Q: What does r2SCAN+rVV10 give for (cyclopentadienyl)tris(dimethylamido)hafnium adsorbed on a-SiO2 substrate with 4.1 Si-CH3 sites per square nanometre (simulation cell cross-section 1.45 nm²) (remark: one patch of a glass that a learned potential made; the slab may have a lower form)?
A: The supercell dipole moment change due to adsorption, positive when the positive end points to the vacuum is -0.08 e Å, the ZPVE contribution to the adsorption energy is 0.03 eV and the harmonic adsorption entropy at 250 °C and 1 bar is -207 J/(mol K).